a free-standing (100) film of 6 cation layers cut from cubic (Fm-3m) ZrO2, with 2 H2O taken up on each face per 26 Å² cell / one-shot HSE06 on r²SCAN+rVV10 orbitals and geometries (remark: not checked against measurements) / energy of the crystal that it was cut from relative to the bulk monoclinic (P21/c) phase 174.4 meV per cation
SrZrO₃ perovskite (2 Gd_Sr + 1 Sr vacancy per 8 f.u.), lowest-energy configuration found, zero stress, space group Pm, pseudocubic axes a ≤ b ≤ c, single-domain response at 0 K and constant strain / r²SCAN+rVV10 with PBEsol's Born charges and ε∞ (remark: not checked against measurements) / permittivity between fields of ±1 MV/cm (along a) 31.6 / polarization induced by 1 MV/cm (along a, in the stiffer sense) 2.70 μC/cm² / energy density stored at 1 MV/cm (along a, in the stiffer sense) 1.36 J/cm³ / polarization induced by 1 MV/cm (along a, in the softer sense) 2.72 μC/cm² / energy density stored at 1 MV/cm (along a, in the softer sense) 1.35 J/cm³
perovskite BaZrO3 with 1 Bi for Ba and 1 Li for Ba in 8 formula units, lowest arrangement found, stress-free, space group P4mm / r²SCAN+rVV10 (remark: not checked against measurements) / mean bond length of Zr 2.097 Å / shortest bond of Zr 2.025 Å / effective coordination number of Zr 5.9 / largest displacement of Zr from its ideal site 0.13 Å / largest displacement of O from its ideal site 0.26 Å
amorphous In-Zn oxide (In:Zn = 5:1), Zn atom (bonded to 4 O; 2.30 Å from the defect) at interstitial H (charge +1; as a hydroxyl; nearest metals Zn at 2.3 Å, In at 2.4 Å, In at 2.4 Å, In at 2.6 Å and In at 3.7 Å) / LAK on r²SCAN geometries (remark: such values missed their lab check; a learned potential made the glass) / quadrupole coupling C_Q of ⁶⁷Zn 26.5 MHz
bond scission of adsorbed Mo(CH₂CHCHCH₂)₂ that gives Mo(CH₂CHCHCH₂)(CH₂CHCHCH)* and H* on molybdenum (110) / rev-vdW-DF2 / net Bader charge on the adsorbate in the transition state -2.36 e / zero-point correction to the forward barrier -0.15 eV
polar orthorhombic (Pca21) HfO2 with Y on 6.25% of the cation sites and H on 3.12% of the anion sites, stress-free, one quasi-random Hf30Y2O62H2 cell, single domain, axis 1 the long one and 3 along the polarization as counted from fluorite / DFT-LDA (remark: not checked against measurements) / elastic constant C44 92 GPa / elastic constant C55 94 GPa / elastic constant C66 133 GPa
orthorhombic (Pca2_1) Hf₀.₅Zr₀.₅O₂(001) ferroelectric capacitor with Mo(110) electrodes at zero bias, 8-cation-layer monodomain film, cation-ordered, sharp interfaces, bcc Mo electrodes strained to the film lattice, 1/2 excess O per terminal cation at the top interface, P referenced to cubic fluorite and directed toward the top electrode / LDA on r²SCAN+rVV10 geometries (remark: not checked against measurements) / out-of-plane electric field in the film (negative if it opposes the polarization) 0.0 MV/cm
tungsten(VI) oxide (WO₃) (P2₁/c, no. 14), substitutional N impurity at the O site, 4e Wyckoff site, 2 W neighbours, mean distance 1.97 Å / DD-RSH-CAM (remark: this method missed its lab check) / transition level above valence band (+5/-1) 2.51 eV / transition level below conduction band (+5/-1) 1.35 eV